Calculated properties

* CaAu2Zn2 intermetallic (P4/nmm): r2SCAN Au 5d PDOS per atom integrated over occupied states 9.8, centre of gravity of the occupied Au 5d states with respect to the Fermi energy -4.92 eV, Zn 3d PDOS per atom integrated over occupied states 10, centre of gravity of the occupied Zn 3d states with respect to the Fermi energy -7.56 eV
* Pd6Pt5In (Cmmm): r2SCAN In 5p PDOS per atom integrated over occupied states 2.0, centre of gravity of the occupied In 5p states with respect to the Fermi energy -4.07 eV
* MgIr6Si4 (P-6m2): r2SCAN Ir 5d PDOS per atom integrated over occupied states 8.1, centre of gravity of the occupied Ir 5d states with respect to the Fermi energy -3.47 eV, Si 3p PDOS per atom integrated over occupied states 2.8, centre of gravity of the occupied Si 3p states with respect to the Fermi energy -5.03 eV
* YGaTe3 (yttrium gallium telluride) (Ama2): r²SCAN+rVV10 Te 5p PDOS per atom integrated over occupied states 4.4, barycentre of the filled part of the Te 5p band referenced to the valence band edge E_v -2.11 eV
* Mn3Ru4Al intermetallic (Pmmm): r2SCAN Mn 3d PDOS per atom integrated over occupied states 5.5, centre of gravity of the occupied Mn 3d states with respect to the Fermi energy -2.88 eV, Ru 4d PDOS per atom integrated over occupied states 7.5, centre of gravity of the occupied Ru 4d states with respect to the Fermi energy -2.59 eV, Al 3p PDOS per atom integrated over occupied states 2.2, centre of gravity of the occupied Al 3p states with respect to the Fermi energy -3.59 eV
* Cs2CuHgCl6 (cesium copper mercury chloride) (I4/mmm): r²SCAN+U+rVV10 Cl 3p PDOS per atom integrated over occupied states 5.6, barycentre of the filled part of the Cl 3p band referenced to the valence band edge E_v -1.90 eV
* C2H16N2Na4O16P4Zn (P-1): r²SCAN+rVV10 Zn 3d PDOS per atom integrated over occupied states 10, barycentre of the filled part of the Zn 3d band referenced to the valence band edge E_v -3.62 eV, C 2p PDOS per atom integrated over occupied states 3.2, barycentre of the filled part of the C 2p band referenced to the valence band edge E_v -4.46 eV, P 3p PDOS per atom integrated over occupied states 1.2, barycentre of the filled part of the P 3p band referenced to the valence band edge E_v -4.58 eV
* ScAl3Ge3 (scandium aluminum germanide) (R-3): r2SCAN Ge 4p PDOS per atom integrated over occupied states 3.2, centre of gravity of the occupied Ge 4p states with respect to the Fermi energy -3.16 eV